Computed values

compound & space group & system & theory & remark & hole mass (harmonic mean over directions) [m_e] \\
\hline
N$_2$O & Pnma & 8 GPa & GAM & doubtful & 3.098 \\
PdS$_2$Br$_6$ & P$\bar{1}$ & - & rSCAN & doubtful & 1.529 \\